Zr2W2N3 (space group C2/m), +1.6% uniaxial deformation along [100], cell otherwise fixed by PBEsol -> average DOS within approximately ±0.2 eV of the Fermi level 0.255 states/eV per atom, E_strain 4.082 meV/atom, longitudinal stress in uniaxial tension (+) or compression (−) 6.594 GPa